Computed values

In the lab, bulk ZnO (adamantine, P63mc) shows a band gap of 3.3 eV (300 K). r2SCAN-L gives the (110) surface of ZnO (I4cm) (13.5 Å film) a calculated direct band gap of 1.352 eV.